Calculations on slip by 1/2[1-10] on (110) in ZnSe in F-43m with LDA on r2SCAN geometries (remark: not checked against measurements; the true top may lie between two points) yield a unstable stacking fault energy (also relaxed sideways) of 910 mJ/m². Calculations on slip by 1/2[1-10] on (111) in Si in Fd-3m (in the shuffle set, with 10×10²⁰ free holes per cm³) with HSE06 on r2SCAN geometries (remark: not checked against measurements; the cell has little or no gap) yield a unstable stacking fault energy (relaxed only along the normal) of 1801 mJ/m². Calculations on the γ-line for a rigid shift of 1/2[110] on the (001) plane of cubic rhodium in Fm$\bar{3}$m, no. 225 with LDA on r2SCAN geometries (remark: not checked against measurements) yield a unstable stacking fault energy (relaxed only along the normal) of 1229 mJ/m². Calculations on slip on (010) with slip vector [001] in orthorhombic nickel germanide in Pnma, no. 62 (between atomic planes 1.72 Å apart, axes b < a < c) with r2SCAN meta-GGA (remark: not checked against measurements) yield a unstable stacking fault energy (relaxed only along the normal) of 1672 mJ/m², a fraction of the slip at the energy's maximum (relaxed only along the normal) of 0.4 and a greatest restoring stress (relaxed only along the normal) of 16.39 GPa.